With MACE-MPA-0 (machine-learned potential), we obtain for Pt4Cu (I4/m) a heat of formation of -0.1 eV atom⁻¹.